First-principles data

amorphous HfO2 with 6.7 OH per nm², reaction Hf(NMe2)4 → HfC8H24N4(H)* (in which the surface's O-H bond parts, with what it took from the surface in brackets; Hf(NMe2)4 = tetrakis(dimethylamido)hafnium) at a full inhibitor layer of octylphosphonic acid (bound by OctPO3H2 + OH* → PC8H17O3* + H* + H2O; 5.0 per nm²), 1.19 nm² cell, gas at 10 Pa by transition-state theory on r2SCAN+rVV10 (remark: not checked against measurements; from a constrained structure, not a true saddle; one patch of a glass that a learned potential made; the reference layer relaxed to a lower form; with estimated vibrations) -> log10 of the prefactor of the reaction from the adsorbed state in s⁻¹ at 250 °C 9.9, log10 of the first-order rate constant for reaction of the adsorbed species, in s⁻¹, at 250 °C -83.8
bare Cu(111), reaction SiMe2Cl2 → SiMe2Cl* + Cl* (SiMe2Cl2 = dichlorodimethylsilane), 0.88 nm² cell, gas at 10 Pa by transition-state theory on r2SCAN+rVV10 (remark: this method missed its lab check on sticking probabilities) -> log10 of the prefactor of the reaction from the adsorbed state in s⁻¹ at 250 °C 12.2, log10 of the first-order rate constant for reaction of the adsorbed species, in s⁻¹, at 250 °C 3.8
amorphous Al$_2$O$_3$ surface with an OH density of 7.2 nm⁻², reaction MoCl5 → MoCl4* + Cl* at a full inhibitor layer of benzoic acid (bound by PhCOOH + OH* → C7H5O2* + H2O; 4.5 per nm²), less one molecule per cell,, 1.11 nm² slab cell, gas phase at 10 Pa by transition-state theory on r2SCAN+rVV10 (remark: not checked against measurements; from a constrained structure, not a true saddle; one patch of a glass that a learned potential made; the slab has a lower form; with estimated vibrations) -> log10 of the prefactor of the reaction from the adsorbed state in s⁻¹ at 400 °C 10.3, log10 of the first-order rate constant for reaction of the adsorbed species, in s⁻¹, at 400 °C 0.9
bare tungsten(110), reaction HfCp(NMe2)3 → C11H22HfN3* + H* (by C-H scission; HfCp(NMe2)3 = (cyclopentadienyl)tris(dimethylamido)hafnium) at a full inhibitor layer of butyltrihydroxysilane (bound by Si(nBu)(OH)3 → SiC4H11O3* + ½ H2; 5.4 per nm²), less one molecule per cell,, 1.48 nm² slab cell, gas phase at 10 Pa by transition-state theory on r2SCAN+rVV10 (remark: not checked against measurements; from a constrained structure, not a true saddle; the reference layer relaxed to a lower form; with estimated vibrations) -> log10 of the prefactor of the reaction from the adsorbed state in s⁻¹ at 250 °C 8.2, log10 of the first-order rate constant for reaction of the adsorbed species, in s⁻¹, at 250 °C -46.6
pristine C54-TiSi$_2$(001), reaction Ru(PhEt)(Et-chd) → Ru(PhEt)* + Et-chd* (with further changes of bonds; Ru(PhEt)(Et-chd) = (1-ethyl-1,4-cyclohexadiene)(ethylbenzene)ruthenium), 1.57 nm² slab cell, gas phase at 10 Pa by transition-state theory on r2SCAN+rVV10 (remark: this method missed its lab check on sticking probabilities; a higher saddle may lie on the way; crowded by its periodic images; other bonds change too; the adsorbed molecule has a nearly broken bond; the saddle may be that of another motion; the slab has a lower form) -> log10 of the prefactor of the reaction from the adsorbed state in s⁻¹ at 250 °C 10.2, log10 of the first-order rate constant for reaction of the adsorbed species, in s⁻¹, at 250 °C 7.6
amorphous Ta2O5 with 4.7 OH per nm², reaction O-H* + MoCp2H2 → O-MoH2(C5H5)* + CpH (MoCp2H2 = bis(cyclopentadienyl)dihydridomolybdenum), 1.27 nm² cell, gas at 10 Pa by transition-state theory on r2SCAN+rVV10 (remark: this method missed its lab check on sticking probabilities; one patch of a glass that a learned potential made; the slab has a lower form; with estimated vibrations) -> log10 of the prefactor of the reaction from the adsorbed state in s⁻¹ at 250 °C 12.9, log10 of the first-order rate constant for reaction of the adsorbed species, in s⁻¹, at 250 °C -6.2
methyl-terminated amorphous SiO$_2$ with residual OH (2.8 Si-CH$_3$ and 1.4 OH per nm²), a model of SiOCH, reaction [C2H3O2]* + Ru(acac)2(CO)2 → [C2H3O2]Ru(acac)2(CO)* + CO (Ru(acac)2(CO)2 = bis(acetylacetonato)dicarbonylruthenium) at a full inhibitor layer of acetic acid (bound by AcOH + OH* → C2H3O2* + H2O; 0.7 per nm²), 1.45 nm² slab cell, gas phase at 10 Pa by transition-state theory on r2SCAN+rVV10 (remark: not checked against measurements; crowded by its periodic images; one patch of a glass that a learned potential made; the slab may have a lower form; with estimated vibrations) -> log10 of the prefactor of the reaction from the adsorbed state in s⁻¹ at 250 °C 11.7, log10 of the first-order rate constant for reaction of the adsorbed species, in s⁻¹, at 250 °C -16.0
TiN (100), bare, reaction RuCpEt(CO)2 → Ru(C5H5)(CO)2* + Et* (RuCpEt(CO)2 = dicarbonyl(cyclopentadienyl)(ethyl)ruthenium) at a full inhibitor layer of acetylacetone (enol) (bound by Hacac → C5H7O2* + ½ H2; 3.4 per nm²), 1.78 nm² slab cell, gas phase at 10 Pa by transition-state theory on r2SCAN+rVV10 (remark: not checked against measurements; from a constrained structure, not a true saddle; its electronic state is in doubt; with estimated vibrations) -> log10 of the prefactor of the reaction from the adsorbed state in s⁻¹ at 250 °C 13.7, log10 of the first-order rate constant for reaction of the adsorbed species, in s⁻¹, at 250 °C -32.6
bare Mo(110), reaction [C5H14NSi]* + InCp → C5H5* + [C5H14NSi]In* (InCp = (cyclopentadienyl)indium) at a full inhibitor layer of (dimethylamino)trimethylsilane (bound by SiMe3(NMe2) → SiC5H14N* + ½ H2; 2.0 per nm²), 1.54 nm² cell, gas at 10 Pa by transition-state theory on r2SCAN+rVV10 (remark: not checked against measurements; from a constrained structure, not a true saddle; with estimated vibrations) -> log10 of the prefactor of the reaction from the adsorbed state in s⁻¹ at 250 °C 11.7, log10 of the first-order rate constant for reaction of the adsorbed species, in s⁻¹, at 250 °C 5.0
a-Si$_3$N$_4$ with an areal density of 4.3 per nm² for NH$_2$ and 4.3 per nm² for NH, reaction [C6H5O]* + Ru(EtCp)2 → EtCp* + [C6H5O]Ru(EtCp) (Ru(EtCp)2 = bis(ethylcyclopentadienyl)ruthenium) at a full inhibitor layer of phenol (bound by phenol → C6H5O* + H*; 1.7 per nm²), less one molecule per cell,, 1.16 nm² slab cell, gas phase at 10 Pa by transition-state theory on r2SCAN+rVV10 (remark: not checked against measurements; from a constrained structure, not a true saddle; its edge-sharing tetrahedra may be unusually reactive; one patch of a glass that a learned potential made; the slab has a lower form; with estimated vibrations) -> log10 of the prefactor of the reaction from the adsorbed state in s⁻¹ at 250 °C 12.9, log10 of the first-order rate constant for reaction of the adsorbed species, in s⁻¹, at 250 °C -39.6
bare Ru(0001), reaction HfCp(NMe2)3 → Hf(C5H5)(NMe2)2* + NMe2* (HfCp(NMe2)3 = (cyclopentadienyl)tris(dimethylamido)hafnium) at a full inhibitor layer of 1-octanethiol (bound by OctSH → C8H17S* + ½ H2; 5.7 per nm²), 1.57 nm² cell, gas at 10 Pa by transition-state theory on r2SCAN+rVV10 (remark: not checked against measurements; a structure isn't fully relaxed; a surface atom is drawn up, over an unknown barrier; from a constrained structure, not a true saddle; the inhibitors move aside, over an unknown barrier; with estimated vibrations) -> log10 of the prefactor of the reaction from the adsorbed state in s⁻¹ at 250 °C 8.4, log10 of the first-order rate constant for reaction of the adsorbed species, in s⁻¹, at 250 °C -71.0
amorphous MoO$_3$ with 4.1 OH/nm² (model of the native oxide on Mo), reaction O-H* + Ru(tmm)(CO)3 → O-Ru(CO)3(tmm·H)* (Ru(tmm)(CO)3 = tricarbonyl(trimethylenemethane)ruthenium) at a full inhibitor layer of butylphosphonic acid (bound by BuPO3H2 + OH* → PC4H10O3* + H2O; 3.4 per nm²), less one molecule per cell,, 1.46 nm² slab cell, gas phase at 10 Pa by transition-state theory on r2SCAN+rVV10 (remark: not checked against measurements; a structure isn't fully relaxed; from a constrained structure, not a true saddle; one patch of a glass that a learned potential made; the reference layer relaxed to a lower form; with estimated vibrations) -> log10 of the prefactor of the reaction from the adsorbed state in s⁻¹ at 250 °C 13.2, log10 of the first-order rate constant for reaction of the adsorbed species, in s⁻¹, at 250 °C -0.1
chlorine-passivated Si$_{0.5}$Ge$_{0.5}$(100)-(2×1) surface with a single Cl on every dimer atom, reaction PH2(tBu) → PH(tBu)* + H* (PH2(tBu) = (tert-butyl)phosphine), 1.22 nm² slab cell, gas phase at 10 Pa by transition-state theory on r2SCAN+rVV10 (remark: this method missed its lab check on sticking probabilities; a lower, reacted state exists; one random arrangement of the alloy; with estimated vibrations) -> log10 of the prefactor of the reaction from the adsorbed state in s⁻¹ at 250 °C 13.4, log10 of the first-order rate constant for reaction of the adsorbed species, in s⁻¹, at 250 °C 3.3
clean c-TaN(100), distorted, reaction Ru(acac)3 → C15H20O6Ru* + H* (by C-H scission, on the surface's metal atoms; Ru(acac)3 = tris(acetylacetonato)ruthenium), 1.54 nm² slab cell, gas phase at 10 Pa by transition-state theory on r2SCAN+rVV10 (remark: this method missed its lab check on sticking probabilities; crowded by its periodic images; the adsorbed molecule has a nearly broken bond; the ideal slab's distortion is peculiar to this cell; with estimated vibrations) -> log10 of the prefactor of the reaction from the adsorbed state in s⁻¹ at 250 °C 12.0, log10 of the first-order rate constant for reaction of the adsorbed species, in s⁻¹, at 250 °C 5.1
bare Co(0001), reaction [C4H7O]* + Ru(tmm)(CO)3 → [C4H7O]Ru(tmm)(CO)2* + CO (Ru(tmm)(CO)3 = tricarbonyl(trimethylenemethane)ruthenium) at a full inhibitor layer of butanal (bound by butanal → C4H7O* + ½ H2; 6.1 per nm²), 1.47 nm² cell, gas at 10 Pa by transition-state theory on r2SCAN+rVV10 (remark: not checked against measurements; from a constrained structure, not a true saddle; with estimated vibrations) -> log10 of the prefactor of the reaction from the adsorbed state in s⁻¹ at 250 °C 12.5, log10 of the first-order rate constant for reaction of the adsorbed species, in s⁻¹, at 250 °C -50.1
wurtzite-type CoO(0001) surface with a bridging OH coverage of 5.7 nm⁻² (model of the native oxide of Co), reaction HfCl4 → HfCl4* (between the inhibitors) at a full inhibitor layer of butylphosphonic acid (bound by BuPO3H2 → PC4H10O3* + H*; 2.8 per nm²), 1.40 nm² slab cell, gas phase at 10 Pa by transition-state theory on r2SCAN+rVV10 (remark: not checked against measurements; from a constrained structure, not a true saddle; the top is only an upper limit; the top may be a constrained point on the way into the layer; with estimated vibrations) -> log10 of the prefactor of the reaction from the adsorbed state in s⁻¹ at 250 °C 13.1